## IGZO (InGaZnO4), O knock-on, layered structure with Ga/Zn ordering, lattice parameters b < a < c, bonded to 2 Ga and 2 Zn, 182-atom cell, 0 K, knock-on direction [-0.03 -1 -0.16], 44° away from the nearest bond direction, path passing 0.7 Å from the Ga atom 3.9 Å ahead, one trajectory after a 17.2 eV recoil
r2SCAN molecular dynamics results
final distance of the primary recoil atom from its original lattice site: 4.8 Å

## dissociation of adsorbed N2O to adsorbed NO and N on Ir(111) with 3.1 preadsorbed acetylacetonate ligands per nm², 1.61 nm² cell, acac: acetylacetonate
r2SCAN+rVV10//rev-vdW-DF2 results
remark: the same calculation in rev-vdW-DF2 missed its lab check on clean surfaces' barriers; the layer rearranges into a lower form than its reference; the layer has a lower arrangement that the search missed; the barrier may be far too high, as the path may not begin at the reactant's lowest pose; the search may have missed a lower arrangement of the layer
activation barrier for the back reaction starting from separately adsorbed products: 1.74 eV